Calculated properties

We ran r2SCAN+rVV10 on YbIBr (I4/m) and found that its theoretical density is 5.37 g/cm^3, its formation energy ΔE$_{cp}$ relative to the most competing phases is 23 meV per atom and its cohesive energy per atom is 3.66 eV per atom.